Computed values

[PET-OMat-S (machine-learned potential)] HfNb2N (P4/nmm), (100) surface, 9.7 Å film: surface energy σ = 2.08 J/m²
[LDA] Au6Mn2Pd3(001) slab (#12), d_slab = 9.8 Å (remark: doubtful: it includes the strain energy of another functional's geometry): surface energy σ = 1.95 J/m²
[r²SCAN+D3(BJ)] HfMo2O10Zr (#2): atomic volume = 15.6 Å³ per atom
[HSE06] AuCu2Hf3Zn3 (#189) (remark: doubtful: it includes the strain energy of another functional's geometry): ΔE_f = -0.25 eV/atom
[r2SCAN] Hf3O12Sr4Ti (#2): lattice parameter along the a axis = 5.713 Å, unit cell dimension b = 5.716 Å, lattice constant c = 8.097 Å
[vdW-DF2] Ti5Ni6Al (Immm), (001) surface, 12.0 Å film: D(E) averaged from about 0.2 eV below to about 0.2 eV above E_F = 1.256 states/eV per atom
[HSE06] BaBi5(100) slab (#71), d_slab = 7.6 Å (remark: doubtful: it includes the strain energy of another functional's geometry): surface energy σ = 0.37 J/m²
[PBEsol] MoTaW2(010) slab (#71), d_slab = 4.5 Å: vacuum work function = 4.60 eV
[r²SCAN+SOC] SnYbZn(10-10) slab (#186), d_slab = 4.0 Å (remark: doubtful: it includes the strain energy of another functional's geometry): surface energy σ = 1.07 J/m²
[WC] AgCu2Zn3(110) slab (#123), d_slab = 6.0 Å: surface energy σ = 1.63 J/m²
[r²SCAN+D4] CuFHO (#14), Ag(Cu) center, on 1 of 8 sublattice sites: energy of substitution = 1.58 eV
[WC] hexagonal YH3O3 (P63/m) (remark: doubtful: it includes the strain energy of another functional's geometry): ΔE_f = -2.02 eV/atom; vs experiment: formation enthalpy -1431 kJ/mol (hexagonal)